hybrid DFT (HSE06) run on wolframite-type magnesium tungstate (space group P2/c), +1% equibiaxial strain in (001) finished: electron band mass = 2.01 m0